Q: What does DFT-r2SCAN give for Nb2Ru5Si3 in Cmc2_1, orthorhombic?
A: The D_calc is 9.08 g/cm^3, the cohesive energy is 6.43 eV/atom and the density of states at the Fermi level is 0.459 per eV per atom.

Task: estimate the r2SCAN+rVV10 result for Gd4Zr3O12 in P-1.
Answer: D_calc 7.05 g/cm^3, E_compound − E_competing phases -25 meV per atom and cohesive energy 7.46 eV/atom

Q: What does DFT-r2SCAN give for PtAlO2 in R-3m, rhombohedral?
A: The D_calc is 10.17 g/cm^3, the E_compound − E_competing phases is -9 meV per atom, the cohesive energy is 5.94 eV/atom and the density of states at the Fermi level is 0.12 per eV per atom.

Q: What does DFT-r2SCAN give for wurtz-stannite Ag2HgGeS4?
A: The D_calc is 5.54 g/cm^3, the E_compound − E_competing phases is -6 meV per atom and the cohesive energy is 3.02 eV/atom.
Experiment gives Ag2HgGeS4 (orthorhombic) a density of 5.629 g/cm³ (calculated from X-ray cell).

Q: What does DFT-r2SCAN give for chalcopyrite ZnGeAs2 in I-42d, tetragonal?
A: The D_calc is 5.30 g/cm^3, the E_compound − E_competing phases is -61 meV per atom and the cohesive energy is 2.99 eV/atom.
Experimentally, it has a density of 5.32 g/cm³ (chalcopyrite).

Q: What does DFT-r2SCAN give for TbPdTl in P-62m, hexagonal?
A: The D_calc is 11.75 g/cm^3, the E_compound − E_competing phases is -24 meV per atom and the density of states at the Fermi level is 0.77 per eV per atom.

Task: estimate the DFT-r2SCAN result for Ti16Si31As in C2, monoclinic.
Answer: D_calc 4.23 g/cm^3, E_compound − E_competing phases 31 meV per atom, cohesive energy 5.16 eV/atom and density of states at the Fermi level 0.33 per eV per atom

Task: estimate the r2SCAN+rVV10 result for Cu2GeTe2S in Cc, monoclinic.
Answer: D_calc 5.75 g/cm^3, E_compound − E_competing phases 69 meV per atom and cohesive energy 3.55 eV/atom

Q: What does DFT-r2SCAN give for Sr5SnNb36O96 in C2?
A: The D_calc is 5.04 g/cm^3, the E_compound − E_competing phases is 18 meV per atom and the cohesive energy is 6.67 eV/atom.

Q: What does DFT-PBEsol give for BaPd3Cu2 in P6/mmm, hexagonal?
A: The D_calc is 9.18 g/cm^3, the E_compound − E_competing phases is 17 meV per atom and the density of states at the Fermi level is 0.36 per eV per atom.

Task: estimate the DFT-r2SCAN result for Na2Mg3Br8 in R-3m, rhombohedral.
Answer: D_calc 3.43 g/cm^3, E_compound − E_competing phases 16 meV per atom and cohesive energy 3.11 eV/atom

Task: estimate the r2SCAN+rVV10 result for CaSn4Te5 in R-3m, rhombohedral.
Answer: D_calc 5.95 g/cm^3, E_compound − E_competing phases 26 meV per atom and cohesive energy 3.42 eV/atom

Task: estimate the r2SCAN+U result for SrCu4F12 in Immm, orthorhombic.
Answer: D_calc 4.27 g/cm^3, E_compound − E_competing phases 28 meV per atom and density of states at the Fermi level 0.07 per eV per atom

Task: estimate the DFT-r2SCAN result for Ba3MgSi2O8 in C2/c, monoclinic.
Answer: D_calc 5.17 g/cm^3, E_compound − E_competing phases 4 meV per atom and cohesive energy 6.07 eV/atom

Task: estimate the DFT-r2SCAN result for LiLaSe2 in P21/c.
Answer: D_calc 5.14 g/cm^3, E_compound − E_competing phases 1 meV per atom and cohesive energy 4.64 eV/atom

Task: estimate the r2SCAN+rVV10 result for AgGaTeS in Cc, monoclinic.
Answer: D_calc 5.53 g/cm^3, E_compound − E_competing phases 27 meV per atom and cohesive energy 3.38 eV/atom

Task: estimate the DFT-HSE06 result for Ca3PbV12O32 in C2/m, monoclinic.
Answer: D_calc 3.67 g/cm^3 and E_compound − E_competing phases 16 meV per atom

Task: estimate the DFT-r2SCAN result for Gd7Sc8VO16 in R-3m, rhombohedral.
Answer: D_calc 5.42 g/cm^3, E_compound − E_competing phases 215 meV per atom, cohesive energy 6.43 eV/atom and density of states at the Fermi level 0.22 per eV per atom

Task: estimate the DFT-r2SCAN result for HfSb2 in Pnnm, orthorhombic.
Answer: D_calc 9.61 g/cm^3, cohesive energy 4.29 eV/atom and density of states at the Fermi level 0.163 per eV per atom

Task: estimate the DFT (LDA) result for La4B6O15 in C2/c, monoclinic.
Answer: D_calc 5.56 g/cm^3 and E_compound − E_competing phases -4 meV per atom

Q: What does r2SCAN+rVV10 give for MnPSe3 in R-3?
A: The D_calc is 4.58 g/cm^3, the E_compound − E_competing phases is -61 meV per atom and the cohesive energy is 3.53 eV/atom.

Q: What does DFT-r2SCAN give for Pd2Pt3 in I4/mmm?
A: The D_calc is 17.51 g/cm^3, the E_compound − E_competing phases is 13 meV per atom, the cohesive energy is 5.07 eV/atom and the density of states at the Fermi level is 1.55 per eV per atom.

Q: What does DFT-r2SCAN give for Pd30In2Bi8P in P4/mmm, tetragonal (spin-unpolarized)?
A: The D_calc is 12.12 g/cm^3, the cohesive energy is 3.93 eV/atom and the density of states at the Fermi level is 0.399 per eV per atom.

Task: estimate the DFT-r2SCAN result for RbCu2TaTe4 in Ama2.
Answer: D_calc 5.84 g/cm^3, E_compound − E_competing phases -8 meV per atom and cohesive energy 3.76 eV/atom

Task: estimate the r2SCAN+rVV10 result for LaBiO2Br2 in Cm, monoclinic (spin-unpolarized).
Answer: D_calc 7.06 g/cm^3 and cohesive energy 4.89 eV/atom

Q: What does DFT-r2SCAN give for La16MnO16Se3S8 in Fmm2, orthorhombic?
A: The D_calc is 5.58 g/cm^3, the E_compound − E_competing phases is 84 meV per atom and the cohesive energy is 6.36 eV/atom.

Q: What does r2SCAN+rVV10 give for ThOs2SiC in Cmcm, orthorhombic?
A: The D_calc is 13.69 g/cm^3, the E_compound − E_competing phases is -47 meV per atom, the cohesive energy is 7.79 eV/atom and the density of states at the Fermi level is 0.34 per eV per atom.

Task: estimate the r2SCAN+U result for Li3Ni5O10 in P1, triclinic.
Answer: D_calc 4.76 g/cm^3 and E_compound − E_competing phases 40 meV per atom

Q: What does r2SCAN+rVV10 give for Sc3MgO in Pm-3m, cubic?
A: The D_calc is 3.26 g/cm^3, the E_compound − E_competing phases is -22 meV per atom, the cohesive energy is 4.81 eV/atom and the density of states at the Fermi level is 0.51 per eV per atom.

Task: estimate the DFT-r2SCAN result for Rh13Pt3 in Amm2, orthorhombic.
Answer: D_calc 14.24 g/cm^3, E_compound − E_competing phases 3 meV per atom, cohesive energy 5.48 eV/atom and density of states at the Fermi level 1.32 per eV per atom

Task: estimate the r2SCAN+rVV10 result for Ba2In2Sb3 in C2/m, monoclinic.
Answer: D_calc 5.81 g/cm^3, E_compound − E_competing phases 36 meV per atom, cohesive energy 3.40 eV/atom and density of states at the Fermi level 0.17 per eV per atom

Task: estimate the DFT-r2SCAN result for Cu3Ag2 in P4/nmm.
Answer: D_calc 9.78 g/cm^3, E_compound − E_competing phases 47 meV per atom, cohesive energy 3.44 eV/atom and density of states at the Fermi level 0.29 per eV per atom